First-principles data

## H-decorated P_Si near the interface of a HfO2/SiO2 stack on Si0.75Ge0.25(001) strained to the Si lattice, 7.3 Å below interface 1 on the Si0.75Ge0.25 side, top SiO2/Si0.75Ge0.25(001) interface
r²SCAN results
remark: one site in one model; the passivant doesn't stay bonded at the defect; its depth differs with its charge; not checked against measurements
E_bind(H) referenced to H interstitial 6.6 Å deep in Si0.75Ge0.25, EF at valence-band maximum of Si0.75Ge0.25, positive for binding: -0.12 eV
E_bind(H) w.r.t. H_i 6.6 Å into Si0.75Ge0.25, positive if bound, EF = E_midgap of Si0.75Ge0.25: 0.45 eV
Eb (positive = bound) vs. H_i at 6.6 Å depth in Si0.75Ge0.25, EF = E_CBM of Si0.75Ge0.25: 0.46 eV